1. beta-silicon nitride, Ta at an interstitial site, charge state -2, total spin 1/2, approximate point group C1: DD-PBE0 on HSE06 geometries (remark: a lower, rearranged state exists) total spin-up minus spin-down population of the N atoms 0.17 electrons, total spin-up minus spin-down population of the Si atoms 0.05 electrons, total spin-up minus spin-down population of the Ta atoms 0.78 electrons